Computed values

r2SCAN+rVV10 with HSE06 band edges run on rhombohedral SbI3 in R-3, interstitial Li (remark: further charges may be stable) finished: zero phonon line (hole capture at charge 0) = 2.00 eV, relaxation energy (hole capture at charge 0) = 0.69 eV, mean phonon energy (hole capture at charge 0) = 10 meV, lower bound on the Huang Rhys factor (hole capture at charge 0) = 67.7, classical barrier to nonradiative capture (hole capture at charge 0) = 0.62 eV, emission peak if radiative (hole capture at charge 0) = 1.31 eV
r2SCAN run on La6Co13Sn in I4/mcm, (001)-oriented surface, 2 La termination above La finished: work function = 2.57 eV
HSE06 run on wurtzite AlN in P63mc, Mg on Al's site next to S on N's site (remark: shallow levels aren't counted) finished: highest stable charge = 1 e, lowest stable charge = 0 e
r2SCAN run on AgSn2(PO4)3 in R-3c, neutral silver monovacancy, silver-rich environment finished: unrelaxed formation energy = 1.69 eV, change of net moment = 1 μB
r2SCAN with HSE06 band edges run on Sr2CoTaO6 in Fm-3m, fluorine at the oxygen position finished: zero phonon line (hole capture at charge 0) = 2.86 eV, relaxation energy (hole capture at charge 0) = 0.71 eV, mean phonon energy (hole capture at charge 0) = 90 meV, lower bound on the Huang Rhys factor (hole capture at charge 0) = 7.9, classical barrier to nonradiative capture (hole capture at charge 0) = 1.61 eV, emission peak if radiative (hole capture at charge 0) = 2.14 eV
r2SCAN with HSE06 band edges run on Ruddlesden–Popper Ba3Zr2O7, aluminum at the zirconium position, growth conditions giving the lowest defect formation energy (remark: further charges may be stable) finished: formation energy with Fermi level in mid gap = 0.25 eV
r2SCAN+rVV10 run on AuSn2Bi in Cmcm finished: exfoliation energy = 36.8 meV/Å², exfoliation energy = 71 meV/atom, layer states at Fermi level = 0.42 per eV per atom, layer work function = 4.13 eV, layer thickness between outermost nuclei = 11.66 Å
HSE06 run on HgZnS2 in P-4m2, lithium at the mercury position finished: transition level above valence band (+1/-1) = 0.27 eV, transition level below conduction band (+1/-1) = 1.27 eV
r2SCAN run on MnIr0.5Al0.5 in P4/mmm, random alloy finished: volume = 13.9 Å³ per atom
r2SCAN run on Mg3BN3 in P4/mmm, (100)-oriented surface, half a layer of Mg2N termination above MgBN2 finished: outer atoms move out from slab middle (Mg) = -0.26 Å, outer atoms move out from slab middle (N) = -0.18 Å
r2SCAN with HSE06 band edges run on Ag10Si3S11 in P-1, chromium at the silver position, Wyckoff position 2i (0.01, 0.27, 0.31) finished: zero phonon line (hole capture at charge 0) = 1.25 eV, relaxation energy (hole capture at charge 0) = 0.26 eV, mean phonon energy (hole capture at charge 0) = 33 meV, lower bound on the Huang Rhys factor (hole capture at charge 0) = 7.8, classical barrier to nonradiative capture (hole capture at charge 0) = 0.94 eV, emission peak if radiative (hole capture at charge 0) = 0.99 eV
r2SCAN run on ZrIn2 in I41/amd, (101)-oriented surface, In termination above In, In and Zr finished: surface energy = 1.25 J/m²
r2SCAN with HSE06 band edges run on LiNbO3-type ZnTiO3 in R3c, Co on Zn's site (remark: further charges may be stable) finished: unpaired electrons (charge +3) = 2, unpaired electrons (charge +2) = 1, unpaired electrons (charge +1) = 0.00, unpaired electrons (charge 0) = 3, unpaired electrons (charge -1) = 2
HSE06 run on AgInTeS in I-42d, random alloy finished: calculated band gap with spin-orbit coupling = 0.99 eV, calculated gap bowing = 0.60 eV
r2SCAN with HSE06 band edges run on beta-AgBiSe2, silver monovacancy, growth conditions giving the lowest defect formation energy finished: formation energy with Fermi level at valence band top (charge 0) = 0.21 eV, formation energy with Fermi level at valence band top (charge -1) = 0.21 eV
r2SCAN run on ThAuSi in P-6m2, dilute Sn solute (remark: it replaces Si; with a chemical potential of -1.19 eV for the replaced atom) finished: heat of solution from its element = -0.54 eV